We ran r2SCAN on TaNbVRu [P4mm] and found that its volume-normalised absorption cross-section of a small spherical particle in water over 400–700 nm is 10 μm²/μm³ and its volume-normalised absorption cross-section of a small spherical particle in water over 700–1350 nm is 3.9 μm²/μm³.
When ZnSrP [Pnma] is calculated with r2SCAN, the volume-normalised absorption cross-section of a small spherical particle in water over 400–700 nm is 8.1 μm²/μm³ and the volume-normalised absorption cross-section of a small spherical particle in water over 700–1350 nm is 8.7 μm²/μm³.